First-principles data

α-cristobalite SiO2(101) with 4.9 single silanols per nm², after adsorbing 1.2 HF per nm² (1.63 nm² cell) was studied in r2SCAN+rVV10, where its HOMO level of the slab relative to vacuum equals -8.13 eV and its LUMO level of the slab relative to vacuum equals -1.78 eV.